Computed values

formula  space group  system  functional  remark  total-energy difference E − E(ordered Immm) [meV per atom]
Sn₂MgSe₃  C2/m  ordered variant in Imm2  RPA@r²SCAN  -  -0.022
Y₂S₂Se  C2/m  -  SOGGA11  -  23.79
RuLi₂O₃  C2/m  -  r2SCAN meta-GGA  doubtful: a label or description may not fit the structure that was computed  20.98
In₂NaBr₃  Immm  ordered variant in Imm2  DFT-LDA  doubtful: it includes the strain energy of another functional's geometry  -0.220
Lu2SSe2  Imm2  -  PBEsol+D3(BJ)  doubtful: it includes the strain energy of another functional's geometry  4.728
CaPb2Te3  C2/c  -  SG4  doubtful: it includes the strain energy of another functional's geometry  0.177
Au₂SrBa₃O  Cmmm  -  r2SCAN meta-GGA  doubtful: it includes the strain energy of another functional's geometry  45.26
La6HfSc2  C2/m  C2/m order with 33% unlike pairs  r²SCAN-L  doubtful: it includes the strain energy of another functional's geometry  -2.862
BaSr2S3  C2/m  -  revPBE0  doubtful: it includes the strain energy of another functional's geometry  -2.738
SrBa₂O₃  C2/m  ordered variant in C2  r²SCANh  doubtful: it includes the strain energy of another functional's geometry  -0.599
Sn₂HfSiO₈  Pmmm  -  SevenNet-0 (machine-learned potential)  doubtful: a label or description may not fit the structure that was computed  67.15
MgCaSr₂Cl₈  Pmmm  -  r2SCAN meta-GGA  -  11.50
Sr₂CdO₃  C2/c  -  PBEsol+D3(BJ)  doubtful: it includes the strain energy of another functional's geometry  2.154
Al₃P₂As  C2/m  ordered variant in C2/m  LAK  doubtful: it includes the strain energy of another functional's geometry  1.221
Tl₂WMoO₈  Cmmm  -  rMS-RPBEl  doubtful: it includes the strain energy of another functional's geometry  1.721
W₃VO₈  Pmmm  -  r2SCAN meta-GGA  doubtful: the cells may be in different spin or electronic states, so their differences needn't come from the stated change  57.33
SnHf₂GeO₈  Imm2  -  r2SCAN meta-GGA  -  24.94
Al₃Se₂S  C2/c  -  SG4  doubtful: it includes the strain energy of another functional's geometry  0.913
Ca2CdO3  C2/m  -  Hartree-Fock  doubtful: it includes the strain energy of another functional's geometry  3.095
Sr2SnS3  C2/c  -  HSE06 hybrid DFT  -  0.583
BaSr2O3  Immm  Imm2 order  r2SCAN meta-GGA  -  0.000
In₂La₂ZnMg  Cmcm  -  SCAN+rVV10  doubtful: it includes the strain energy of another functional's geometry  16.62
Cd2SnS3  C2/c  -  rev-vdW-DF2  doubtful: it includes the strain energy of another functional's geometry  -9.972
Au₃Ba₆Sb₂As  C2/m  ordered variant in C2/m  HSE06 hybrid DFT  -  0.132